Simulation summary

orthorhombic AgAl7 [Cmmm, orthorhombic] by PET-OMAD-S (machine-learned potential) → lowest optical-branch frequency at the BZ center (negative for an imaginary mode) 80.12 cm-1
tetragonal MgTaCo2 [P4/mmm, tetragonal], (001) biaxial strain, ε∥ = +1.6%, ε⊥ = 0 by DFT (PBEsol) → lowest optical-branch frequency at the BZ center (negative for an imaginary mode) 138.5 cm-1
tetragonal CaAg2S2 [I4_1/amd, tetragonal] by DFT (PBEsol) → lowest optical-branch frequency at the BZ center (negative for an imaginary mode) -33.31 cm-1, mean high-frequency relative permittivity 7.636, static refractive index n(0) averaged over directions 2.763
orthorhombic SrSnS3 [Pnma, orthorhombic] by DFT (r2SCAN) → lowest optical-branch frequency at the BZ center (negative for an imaginary mode) 48.17 cm-1
orthorhombic CaYIr2Ga [Imm2, orthorhombic] by HISS → lowest optical-branch frequency at the BZ center (negative for an imaginary mode) 94.85 cm-1
tetragonal TiTaCo2Ge2 [P4mm, tetragonal], lattice fixed to that of TiTaV2Ge2 by DFT (PBEsol) → lowest optical-branch frequency at the BZ center (negative for an imaginary mode) 75.54 cm-1
cubic VWTiRu [F-43m, cubic] by DFT-LDA → lowest optical-branch frequency at the BZ center (negative for an imaginary mode) 202.3 cm-1
CoNiGeSi3 [R3m], +1.6% uniaxial strain along [0001], other dimensions held by DFT (PBEsol) → lowest optical-branch frequency at the BZ center (negative for an imaginary mode) 102.9 cm-1